Compound  System  Functional  Remark  Result
Cl_Si substitutional defect at the coincidence-site interface of B20-type CoSi(001) and N-terminated TiN(111)  substitution at the most compressed Si site, coverage one solute per 1.15 nm², 6 and 15 surface cells matched, relative rotation 0°, TiN strained 1.5% and -2.4%  DFT-r2SCAN  not checked against measurements; an idealized interface, with no sites tried inside the TiN; the host has moments that may be an artifact; the interface was relaxed in a higher electronic state  bulk-to-segregation-site energy difference for the solute, substitutional in bulk CoSi as reference (negative = exothermic segregation) -1.58 eV
Si substituting for Co at the coincidence interface of B20 CoSi(001) with O-terminated α-quartz SiO2(0001)  one antisite atom per 1.54 nm², matched at 8:7 surface cells, rotated by 0°, SiO2 strained by 2.9% and 1.8%  DFT-r2SCAN  not checked against measurements; an idealized interface, with no sites tried inside the SiO2; the partner has distorted; the host has moments that may be an artifact; the interface was relaxed in a higher electronic state  E_seg,min (from a substitutional site in bulk CoSi, negative if bound) -3.49 eV
Co substituting for Si at the coincidence interface of B20 CoSi(001) with Ru(0001)  substituting for Si 1.6 Å from the interface plane, one antisite atom per 0.96 nm², matched at 5:15 surface cells, rotated by 11.6°, Ru strained by 2.5% and -1.4%  DFT-r2SCAN  not checked against measurements; an idealized interface, with no sites tried inside the Ru; the host has moments that may be an artifact; the interface was relaxed in a higher electronic state  bulk-to-segregation-site energy difference for the solute, substitutional in bulk CoSi as reference (negative = exothermic segregation) -0.57 eV